{"compound": "gaseous CoO(OH)", "system": "name: hydroxooxocobalt", "method": "ωB97M-V//ωB97X-D3(BJ)", "energy change on structural relaxation of the anion after vertical electron attachment [eV]": -0.07}
{"compound": "Cu2O(100) with 5.6 bridging OH per 100 Å² (model for the native oxide on copper)", "system": "pentakis(dimethylamido)tantalum adsorbed, at a gas pressure of 10 Pa, in a 1.43 nm² simulation cell", "method": "transition-state theory on HSE06-D3(BJ)//r2SCAN+rVV10", "remark": "not checked against measurements", "lg θeq for molecular adsorption at 250 °C, with no reactions considered": -2.9}
{"compound": "amorphous indium zinc oxide with an atomic In:Zn ratio of 1:2", "system": "Zn atom (neighbours O at 1.90, 1.92 and 1.96 Å; nearest metal In at 2.86 Å; 3.41 Å from the defect) at an O vacancy holding one H (charge 0; as H on metal; the missing O was bonded to 4 Zn; nearest metals Zn at 1.7 Å, Zn at 1.8 Å, Zn at 2.3 Å, Zn at 3.2 Å and Zn at 3.4 Å)", "method": "HSE06 on r2SCAN geometries", "remark": "not checked against measurements; a learned potential made the glass; the isotropic part lacks core polarization; this form is never the stable one in HSE06", "⁶⁷Zn isotropic hyperfine parameter A_iso [MHz]": -20.1, "smallest-magnitude principal value of the ⁶⁷Zn hyperfine tensor [MHz]": -17.9, "intermediate-magnitude ⁶⁷Zn A-tensor principal component [MHz]": -18.7, "⁶⁷Zn HFC tensor principal value of greatest magnitude [MHz]": -23.7}
{"compound": "H atom transfer from adsorbed MoO(OH)Cl2 to the Si-terminated Mo5Si3(110) surface, leaving MoO2Cl2*", "method": "rev-vdW-DF2", "remark": "this method puts whole depositions too far uphill; a bond is so stretched that an adsorbate may be little more than its pieces", "energy of reaction with all species adsorbed separately [eV]": 0.15}
{"compound": "fcc Au", "system": "vacancy-assisted diffusion of substitutional W on Au sites, path: the lowest for long-range travel", "method": "PBEsol", "remark": "this method missed its lab check", "lowest eigenvalue of the saddle-point elastic dipole tensor relative to the orientation-averaged ground state (positive for lattice expansion) [eV]": 0.6, "middle eigenvalue of ΔP = P_saddle − ⟨P_ground state⟩, with ⟨ ⟩ the average over orientations (positive for lattice expansion) [eV]": 3.0, "ΔP_max, largest principal elastic dipole of the transition state after subtracting the orientation-averaged ground-state dipole (positive for dilatation of the crystal) [eV]": 9.1}
{"compound": "rutile TiO2 with 2 Al_Ti and 1 V_O per 16-f.u. cell", "system": "most stable configuration found, (001)-oriented film, -1% in-plane biaxial strain, Cm symmetry, axes of the ideal rutile cell, a ≤ b", "method": "PBEsol", "remark": "not checked against measurements; the rutile cell can't hold a distortion that may lower it; functionals disagree on whether it's polar; undoped rutile TiO2 comes out much too soft; includes local shifts around the defects", "average polar displacement of Ti along a [angstrom]": 0.034, "average polar shift of Ti in the b direction [angstrom]": 0.034, "average c-axis polar displacement of titanium atoms [angstrom]": 0.020}
{"compound": "gaseous IrS", "system": "name: iridium monosulfide", "method": "binary-encounter-Bethe (BEB) theory on Hartree-Fock orbitals with an ωB97M-V threshold", "remark": "not checked against measurements; Hartree-Fock's electronic state may differ from DFT's", "maximum total electron-impact ionization cross section [Å²]": 9.71, "electron energy E_max at peak ionization cross section [eV]": 63}
{"compound": "gaseous SiEt⁻", "system": "triplet, anion of: ethylsilicon", "method": "ωB97X-D3(BJ)", "distance from the silicon centre to a ligand carbon atom [angstrom]": 1.970}
{"compound": "Ta(C2H5)(CH3)3Cl adsorbed on Al-terminated Al3Ta(110)", "method": "r2SCAN+rVV10//rev-vdW-DF2", "remark": "the same calculation in rev-vdW-DF2 missed its lab check", "formation energy referenced to solid Ta and gas-phase CH4, HCl and H2 [eV]": 2.05}
{"compound": "cubic Al", "space_group": "Fm-3m", "system": "substitutional Y (Y_Al)", "method": "r2SCAN", "point-defect relaxation volume from a 216-site supercell calculation [Å^3]": 19.3, "nearest defect atom–Al distance [angstrom]": 2.93}
{"compound": "rock salt Al0.83Sc0.17N with Lu on 16.7% of the cation sites", "system": "stress-free, one quasi-random Al32Sc8Lu8N48 cell", "method": "HSE06 on r2SCAN+rVV10 geometries", "remark": "this method missed its lab check", "computed energy gap (counting any defect levels) [eV]": 2.27}
{"compound": "alpha-Al2O3", "system": "Cd incorporated on the Al sublattice (Cd_Al), total magnetic moment 2 μB for q = +1 and 1 μB for q = 0", "method": "HSE06", "remark": "the carrier changes its orbital on the way; such barriers missed their lab check, and real ones can be far lower", "classical barrier to hole trapping by the defect in charge state 0, from configuration-coordinate curves [eV]": 0.01, "Marcus-theory energy barrier to hole capture, initial charge 0 [eV]": 0.01}